According to HSE06, substitutional Hf (HfC) in cubic diamond (C) (charge -1, spin 1/2, about D2d symmetry, nucleus: C with 4 C at 1.53 to 1.55 Å, 4.38 Å from the atom with the most spin, mean of 8 alike) has a carbon-13 contact hyperfine coupling of 9.53 MHz, a dipolar part of the ¹³C hyperfine interaction, (A∥ − A_iso)/2 of 0.27 MHz, a Voronoi spin population of the atom of 0.002 electrons, a l = 0 projected spin population in the atom's PAW sphere of 0.001 electrons and a spin-up minus spin-down p occupation in the atom's PAW sphere of 0.001 electrons.
According to PBEsol on HSE06 geometries, Rh replacing Si (RhSi) in 4H-SiC (4H polytype, charge -1, spin 1, on the hexagonal site of Si, about Cs symmetry, nucleus: C with 3 Si at 1.83 to 1.84 Å and 1 Rh at 2.06 Å, 2.06 Å from the atom with the most spin) (remark: the ground state is unsure) has a carbon-13 contact hyperfine coupling of 7.41 MHz, a dipolar part of the ¹³C hyperfine interaction, (A∥ − A_iso)/2 of 7.16 MHz and a Voronoi spin population of the atom of 0.188 electrons.